Simulation summary

Compound; Space group; Case; Method; Remark; Result
MgHfIr2; P4/mmm, #123; point defect Zn_Mg, 1/8 substitution; hybrid DFT (HSE06); -; calculated gap between filled and empty levels 0.000 eV
PtAg3(11-20); R-3m, #166; 8.4 Å thick film; r2SCAN+SOC; doubtful; density of states within about 0.2 eV of the Fermi level 0.392 states/eV per atom